tetragonal scheelite BiVO4 (space group I41/a), neutral O vacancy, O-rich
functional: DFT-HSE06
E_f: 2.71 eV

orthorhombic PbYCuS3 (space group Pnma, no. 62)
functional: DFT-r2SCAN
bulk modulus B0: 59 GPa